First-principles data

## gaseous CH3CH2NCH2, p = 10 Pa, p(N₂) = 100 Pa
unimolecular rate theory on ωB97M-V//PBE0-D3(BJ) results
remark: this method missed its lab check on main-group rates; faster routes may be missing
log10 of the upper limit to the total single-step unimolecular decomposition rate in s⁻¹ at 100 °C: -23.1
log10 of the upper limit to the total single-step unimolecular decomposition rate in s⁻¹ at 200 °C: -14.3
log10 of the upper limit to the total single-step unimolecular decomposition rate in s⁻¹ at 300 °C: -8.7
log10 of the upper limit to the total single-step unimolecular decomposition rate in s⁻¹ at 400 °C: -4.9
minimum possible temperature for the overall single-step unimolecular decomposition rate to reach 0.01 s⁻¹: 510 °C